Computed values

An ordered monolayer of the sulfonic acid C12H26O3S (R-SO3H → RSO3* + H*, R = dodecyl, H* on a surface anion) on adsorbate-free GaN(10-10) (2.43 molecules/nm², 2 per cell) was studied in BEEF-vdW on rev-vdW-DF2 geometries (remark: this kind of calculation missed its lab check; such changes were mostly too negative), where its change in work function on coating (the step in the vacuum level, with no band bending) equals -0.39 eV.
An ordered monolayer of the carboxylic acid C7H6O2 (R-COOH → RCOO* + ½ H2, R = phenyl) on bare Pt(111) surface (5 molecules/nm², 2 per cell) was studied in BEEF-vdW on rev-vdW-DF2 geometries (remark: this kind of calculation missed its lab check; such changes were mostly too negative), where its change in work function on coating equals -2.18 eV.
Within r²SCAN+rVV10 on rev-vdW-DF2 geometries, an ordered monolayer of the thiol C7H8S (R-SH → RS* + ½ H2, R = benzyl) on bare Al(111) (3.63 molecules per nm², 1 per cell) (remark: this kind of calculation missed its lab check; such changes were mostly too negative; a thicker slab binds a little more weakly) is found to have a change in work function on coating of -0.77 eV.
Within r²SCAN+rVV10 on rev-vdW-DF2 geometries, an ordered monolayer of the phosphonic acid C18H39O3P (R-PO(OH)2 → RPO3H* + ½ H2, R = octadecyl) on bare Ir(111) surface (5.24 molecules/nm², 1 per cell) (remark: this kind of calculation missed its lab check; such changes were mostly too negative) is found to have a change in work function on coating of -2.69 eV.
An ordered monolayer of the amine C10H6F17N (R-NH2 → RNH2*, R = 1H,1H,2H,2H-perfluorodecyl) on bare Ni(111) surface (2.4 molecules/nm², 1 per cell) was studied in rev-vdW-DF2 (remark: this kind of calculation missed its lab check; such changes were mostly too negative), where its change in work function on coating equals -1.15 eV.
An ordered monolayer of the amine C12H27N (R-NH2 → RNH2*, R = dodecyl) on bare Ti(0001) surface (3.85 molecules/nm², 2 per cell) was studied in rev-vdW-DF2 (remark: this kind of calculation missed its lab check; r2SCAN+rVV10's magnetism here may be an artefact; such changes were mostly too negative; without spin, though the layer may be magnetic), where its change in work function on coating equals -2.42 eV.
An ordered monolayer of the sulfonic acid C6H6O3S (R-SO3H → RSO3* + H*, R = phenyl, H* on a surface anion) on adsorbate-free AlN(10-10) (3.24 molecules/nm², 1 per cell) was studied in r²SCAN+rVV10 on rev-vdW-DF2 geometries (remark: this kind of calculation missed its lab check; such changes were mostly too negative), where its change in work function on coating (the step in the vacuum level, with no band bending) equals -1.54 eV.
An ordered monolayer of the carboxylic acid C7H6O2 (R-COOH → RCOO* + ½ H2, R = phenyl) on bare Ag(111) (3.97 molecules per nm², 2 per cell) was studied in BEEF-vdW on rev-vdW-DF2 geometries (remark: this kind of calculation missed its lab check; such changes were mostly too negative), where its change in work function on coating equals -0.35 eV.
Within BEEF-vdW on rev-vdW-DF2 geometries, an ordered monolayer of the aminosilane C14H16F17NSi (O-H* + R-SiMe2(NMe2) → O-SiMe2R* + HNMe2, R = 1H,1H,2H,2H-perfluorodecyl) on hydroxylated (-111) surface of monoclinic ZrO2, with 4.5 bridging OH per square nanometre (2.25 molecules/nm², 1 per cell) (remark: this kind of calculation missed its lab check; such changes were mostly too negative) is found to have a change in work function on coating (the step in the vacuum level, with no band bending) of 0.37 eV.
An ordered monolayer of the carboxylic acid C7HF5O2 (R-COOH → RCOO* + ½ H2, R = pentafluorophenyl) on bare Cu(100) surface (2.63 molecules/nm², 1 per cell) was studied in optB88-vdW on rev-vdW-DF2 geometries (remark: this kind of calculation missed its lab check; such changes were mostly too negative; noisy by about 0.05 eV), where its change in work function on coating equals 0.09 eV.
An ordered monolayer of the carboxylic acid C7H5F9O2 (R-COOH → RCOO* + ½ H2, R = 1H,1H,2H,2H-perfluorohexyl) on bare Au(111) (2.75 molecules per nm², 1 per cell) was studied in r²SCAN+rVV10 on rev-vdW-DF2 geometries (remark: this kind of calculation missed its lab check; such changes were mostly too negative; without the herringbone reconstruction), where its change in work function on coating equals 0.18 eV.
Within optB88-vdW on rev-vdW-DF2 geometries, an ordered monolayer of the phosphonic acid C12H27O3P (R-PO(OH)2 → RPO3H* + ½ H2, R = dodecyl) on bare WC(0001), ending in W (4.55 molecules/nm², 1 per cell) (remark: this kind of calculation missed its lab check; such changes were mostly too negative; noisy by about 0.05 eV) is found to have a change in work function on coating of -2.84 eV.